First-principles data

AlH3 adsorbed on Al-terminated θ-CuAl2(001)
functional: rev-vdW-DF2
shortest adsorbate-to-substrate Al–Cu bond distance: 2.54 Å
shortest Al(adsorbate)–Al(surface) bond length: 2.61 Å
shortest adsorbate-to-substrate H–Al bond distance: 1.73 Å
maximum Al-H bond length within the adsorbate: 1.83 Å

AlH2(iPr-amd) adsorbed on Cu(111), iPr-amd: N,N'-diisopropylacetamidinate
functional: rev-vdW-DF2
remark: some starts fell apart, so it may be short-lived
shortest adsorbate-to-substrate Al–Cu bond distance: 2.44 Å
shortest adsorbate-to-substrate H–Cu bond distance: 1.60 Å
internal Al-C bond length of the adsorbate: 2.34 Å
maximum C–C bond distance in the adsorbate: 1.53 Å
maximum Al-N bond length within the adsorbate: 1.93 Å
maximum C-N bond length within the adsorbate: 1.46 Å